Task: estimate the rev-vdW-DF2 result for a vacancy of S in free-standing monolayer 1T-HfS2 (remark: a shallow level, mostly set by the cell's size; depends on the cell's size; such values missed their lab check).
Answer: E(1+/2+) - E<sub>VBM</sub> 0.64 eV, E<sub>CBM</sub> - E(1+/2+) 0.59 eV, charge-state transition energy E(+2/+1) on the absolute vacuum scale -5.88 eV, E(0/1+) - E<sub>VBM</sub> 0.99 eV, E<sub>CBM</sub> - E(0/1+) 0.23 eV and charge-state transition energy E(+1/0) on the absolute vacuum scale -5.53 eV

Q: What does hybrid DFT (HSE06) give for Cl on S's site beside Cl on S's site across the layer in free-standing monolayer 2H-MoS2 (remark: such values missed their lab check)?
A: The E(1+/2+) - E<sub>VBM</sub> is 0.32 eV, the E<sub>CBM</sub> - E(1+/2+) is 1.91 eV, the charge-state transition energy E(+2/+1) on the absolute vacuum scale is -6.06 eV, the E(0/1+) - E<sub>VBM</sub> is 1.24 eV, the E<sub>CBM</sub> - E(0/1+) is 0.99 eV and the charge-state transition energy E(+1/0) on the absolute vacuum scale is -5.14 eV.

Q: What does DD-RSH-CAM give for interstitial Mo in BN in F-43m (remark: a lower state may be missing; not converged with the cell's size; less sure for a partly filled d or f shell; this method missed its lab check)?
A: The E(0/1+) - E<sub>VBM</sub> is 2.72 eV, the E<sub>CBM</sub> - E(0/1+) is 3.82 eV, the E(2-/0) - E<sub>VBM</sub> is 5.97 eV and the E<sub>CBM</sub> - E(2-/0) is 0.57 eV.

Measurements on GaSb (F-43m) find a defect level above the valence band of 0.037 eV (for Zn, acceptor). Measurements on GaSb (zincblende, F-43m) find a defect level above the valence band of 0.037 eV (for Zn, acceptor, approximate).
Task: estimate the DD-RSH-CAM + a hydrogenic model with r2SCAN's band mass result for Zn on Ga's site in zinc-blende GaSb in F-43m (remark: an unsure finite-size correction; spin-orbit coupling matters here, and is left out; this method missed its lab check).
Answer: E(1-/0) - E<sub>VBM</sub> 0.02 eV and E<sub>CBM</sub> - E(1-/0) 1.00 eV

Task: estimate the DFT (r2SCAN) result for O interstitial defect in amorphous InGaZnO<sub>4</sub>, cooling rate = 3 K/ps (at a site where it rests at charge 0 as a peroxide ion, with O bonded to Ga at 1.89 Å, Zn at 2.01 Å, Ga at 2.27 Å, and O bonded to Ga at 1.96 Å, Zn at 2.26 Å) (remark: a learned potential made the glass; not checked against measurements, and a related check on crystals missed; one site in one model).
Answer: E(2-/0) - E<sub>VBM</sub> 0.69 eV

Task: estimate the rev-vdW-DF2 result for substitutional defect La_W in an unsupported 2H-WS<sub>2</sub> sheet one monolayer thick (remark: such values missed their lab check).
Answer: E(2-/1-) - E<sub>VBM</sub> 1.84 eV, E<sub>CBM</sub> - E(2-/1-) 0.03 eV and charge-state transition energy E(-1/-2) on the absolute vacuum scale -4.09 eV

Q: What does hybrid DFT (HSE06) give for interstitial Mo in monoclinic ZrO2 in P21/c (remark: a lower state may be missing; less sure for a partly filled d or f shell; the host's gap may be too narrow; this method missed its lab check)?
A: The E(2+/3+) - E<sub>VBM</sub> is 2.84 eV, the E<sub>CBM</sub> - E(2+/3+) is 2.43 eV, the E(1+/2+) - E<sub>VBM</sub> is 3.43 eV, the E<sub>CBM</sub> - E(1+/2+) is 1.84 eV, the E(0/1+) - E<sub>VBM</sub> is 4.25 eV and the E<sub>CBM</sub> - E(0/1+) is 1.02 eV.

Task: estimate the r2SCAN with HSE06 band edges result for tantalum in an interstitial position (Ta<sub>i</sub>) in B-Nb<sub>2</sub>O<sub>5</sub> (remark: not converged with the cell's size; a lower state may be missing; spin-orbit coupling matters here, and is left out; a charge may not be stable; less sure for a partly filled d or f shell; the host's gap is unsure; the guest may have taken a host atom's site).
Answer: E(1+/3+) - E<sub>VBM</sub> 3.44 eV and E<sub>CBM</sub> - E(1+/3+) 0.62 eV